Calculated properties

1. Ti5In2Sb in No. 140: r²SCAN density 6.39 g/cm^3, signed distance to the hull of all other phases (positive above) 102 meV per atom, E_coh 4.10 eV per atom, D(EF) 0.56 per eV per atom
2. Ni5SiB in No. 123, (112) facet: r²SCAN surface formation energy 2.28 J/m2
3. Bi2In2Se5 in No. 164: r2SCAN+rVV10 (remark: with spin-orbit coupling) signed distance to the hull of all other phases (positive above) 64 meV per atom
4. Mg3BN3 in No. 123: HSE06 computed band-gap energy 1.26 eV
5. hexagonal GeO2: a search for hops corrected in HSE06 (with a learned potential, which alone relaxed some or all structures) HSE06 diffusion barrier for interstitial copper along the most favourable path 0.139 eV
6. CdZn4Se4S in Imm2: r2SCAN+U, scaled to measurement Mn²⁺ luminescence energy from r2SCAN+U 2.26 eV
7. Zr4Ni2N in No. 227, (110) facet, slab: large: RPBE ΔE_O (RPBE) -3.226 eV
8. kyawthuite (BiSbO4): r2SCAN, an upper bound polar well depth 0.0 meV per atom, ferroelectric switching barrier 0.0 meV per atom